GGA-PBEsol gives trigonal AlGaWO₆ (space group P3̄1c, trigonal) a stiffness matrix element C13 of 127.2 GPa, a stiffness matrix element C33 of 298.4 GPa, a stiffness matrix element C44 of 106.9 GPa, a polycrystalline Poisson's ratio ν (Hill average) of 0.284, a longitudinal wave speed cL in a polycrystal of 7.055 km/s and a shear sound speed (polycrystalline) of 3.875 km/s.